compound  symmetry  theory  remark  formation energy [eV per atom]
trigonal Al2 In1 P3  P3m1  DFT-PBE  doubtful: it includes the strain energy of another functional's geometry  -0.46
monoclinic Au1 Cu1 F2 O4  C2  PBE+D3  doubtful: it includes the strain energy of another functional's geometry  -0.46